DFT results

Compound & Method & Remark & Reaction energy (each species adsorbed separately) [eV] \\
\hline
elementary step CN* -> C* + N* on the Mo(111) surface & rev-vdW-DF2 & not checked against measurements & -0.18 \\
the reaction Ru(CH2CHCHCH2)(CO)3* → Ru(CO)3* + CH2CHCHCH2* on Ru(0001) & RPBE//rev-vdW-DF2 & this method puts whole depositions too far uphill & -0.18 \\